DFT results

Task: estimate the r2SCAN+rVV10 result for CaMgB4C4 (P4/nbm).
Answer: mean atomic volume 10 Å³ per atom